Formula, Space group, System, Method, Remark, Highest-frequency Γ mode without LO–TO splitting [cm^-1]
CdSiN2, I-42d, +2.4% biaxial strain in the (001) plane, DFT (PBEsol), without LO-TO splitting, 884
rubidium platinum sulfide Rb2PtS2, "Immm, #71", -, DFT (PBEsol), without LO-TO splitting, 349